DFT results

When open-framework silicon (Si24) (-1.6% uniaxial strain along [010]) is calculated with LDA, the lowest optical-branch frequency at the BZ center (negative for an imaginary mode) is 52.96 cm-1.

We ran SevenNet-0 (machine-learned potential) on CaIrSi3 [#107] and found that its lowest optical-branch frequency at the BZ center (negative for an imaginary mode) is 77.99 cm-1.